Computed values

| Crystal | System | Method | Remark | Isotropic ⁶⁷Zn hyperfine coupling constant [MHz] | Smallest-magnitude principal value of the ⁶⁷Zn hyperfine tensor [MHz] | ⁶⁷Zn hyperfine principal value (intermediate in magnitude) [MHz] | Principal ⁶⁷Zn HFCC (largest in magnitude) [MHz] |
|---|---|---|---|---|---|---|---|
| InGaZnO4 quenched into the amorphous state at 3 K ps⁻¹ | Zn atom (neighbours O at 1.92, 1.97, 1.97 and 2.12 Å; nearest metal Ga at 2.84 Å; 5.42 Å from the defect) at an O vacancy holding two H (charge +1; as H2; the missing O was bonded to 1 In, 1 Ga and 1 Zn; nearest metals In at 2.1 Å, Zn at 2.4 Å, Zn at 2.9 Å, Ga at 3.0 Å and Ga at 3.2 Å) | r2SCAN meta-GGA | not checked against measurements; a learned potential made the glass; it may ionize in a larger cell; the isotropic part lacks core polarization; this form is never the stable one in HSE06 | 12.1 | 11.6 | 11.9 | 12.8 |